1. hexagonal boron nitride, Si_{B}-Si_{B} pair, at the measured lattice, charge +1, spin 1/2, about C1 symmetry, nucleus: N with 3 B at 1.44 to 1.45 Å, 3.77 Å from the atom with the most spin: HSE06 principal ¹⁴N hyperfine value (smallest in size) 1.52 MHz, principal ¹⁴N hyperfine value (middle in size) 1.57 MHz, principal ¹⁴N hyperfine value (largest in size) 2.71 MHz, core-polarization part of the isotropic ¹⁴N hyperfine coupling -0.22 MHz
2. wurtzite aluminum nitride [#186], Zn_{Al}-Be_{Al} pair, charge -1, spin 1/2, about Cs symmetry, nucleus: N with 1 Be at 1.81 Å, 2 Al at 1.90 Å and 1 Zn at 2.24 Å, with the most spin: HSE06 principal ¹⁴N hyperfine value (smallest in size) -13.2 MHz, principal ¹⁴N hyperfine value (middle in size) -13.3 MHz, principal ¹⁴N hyperfine value (largest in size) 79.2 MHz, core-polarization part of the isotropic ¹⁴N hyperfine coupling -30.7 MHz